Crystal, Space group, Case, Method, Remark, Formation energy per atom [eV/atom]
In4AlAs5, Cm, -, WC, doubtful: it includes the strain energy of another functional's geometry, -0.3
Pt4B, R-3m, -, optB88-vdW, doubtful: it includes the strain energy of another functional's geometry, -0.1
C5H4N2O3S2, P-1, -, SevenNet-0+D3(BJ) (machine-learned potential), -, -0.5
ScTaZn4, P63mc, -, r2SCAN+SOC, -, -0.1
Al2GeP4Sn, Fmm2, -, DFT-HSE06, doubtful: it includes the strain energy of another functional's geometry, -0.2
CoB2, Pmmn, -, RPA@r2SCAN, -, 0.0
AsLa2N, Fd-3m, -, DFT-r2SCAN, -, -1.6
NbS3Se5Sn3, P3m1, -, DFT-HSE06, doubtful: it includes the strain energy of another functional's geometry, -0.5
C5Ge3Pb4, P3m1, -, LAK, doubtful: it includes the strain energy of another functional's geometry, 1.1
Cd2Pb3SnTe6, P-3m1, -, DFT-r2SCAN, -, -0.4
As2BrClSr4, P1, -, DFT-r2SCAN, -, -1.9
ZrTaHf6, Amm2, -, OFR2, -, 0.1
Al2Mo4NbPt, Pm, -, DFT-HSE06, -, -0.3
Al2CoNi, Fm-3m, -, PET-OMat-S (machine-learned potential), -, -0.6
Cu4NbPt, F-43m, -, DFT (LDA), doubtful: it includes the strain energy of another functional's geometry, -0.2
CuGa8MnRh6, I4/mmm, -, DFT-r2SCAN, doubtful: it includes the strain energy of another functional's geometry, -0.5
BaBrSe, Immm, -, DFT-PBEsol, -, -1.9
HfSnS2Se2, P2/m, -, vdW-DF2, -, -0.9
AsBa2In3Sb2Sr, Amm2, -, SCAN, doubtful: it includes the strain energy of another functional's geometry, -0.8
GaLaN8Sc6, C2/m, -, PET-OMAD-S (machine-learned potential), -, -1.6
AlPd2Pt, Fmmm, -, TM, doubtful: it includes the strain energy of another functional's geometry, -0.6
BaPdRuGe2, I-4m2, -, DFT-r2SCAN, -, -0.6
AlGeMn2Rh2Ti2, P-4m2, -, PET-OMat-S (machine-learned potential), -, -0.6
AsBiSb2, I-42d, -, DFT-PBEsol, -, 0.1
HfRhAgSn, F-43m, -, DFT-PBEsol, -, -0.4
HfMn4W, F-43m, -, SevenNet-l3i5 (machine-learned potential), -, -0.2
Nb2O9Pb4, P63/m, -, DFT (LDA), doubtful: it includes the strain energy of another functional's geometry, -2.1
Y2SeH4, R-3m, -, DFT-r2SCAN, -, -1.1
Au2BeF4, I-42m, -, DFT-r2SCAN, -, -1.7
Sn3Ge5S8, Cm, Cm order with 25% unlike pairs, DFT-PBEsol, -, -0.4
Ag2AuRbS2, C2/m, C2/m order with 33% unlike pairs, DFT-HSE06, -, -0.5
Ge2HfTaW2, P4mm, -, DFT-r2SCAN, -, -0.2